monoclinic HfO2 in P21/c, Os on Hf's site, charge +2, spin 1, about C1 symmetry, nucleus: O with 1 Os at 1.88 Å and 2 Hf at 2.22 to 2.26 Å, 1.88 Å from the atom with the most spin by r²SCAN on HSE06 geometries (remark: in a test radical the isotropic part was over 25% off the all-electron value) → isotropic hyperfine parameter a for ¹⁷O -11.7 MHz, A_dip(¹⁷O) (A∥ = A_iso + 2A_dip) -8.17 MHz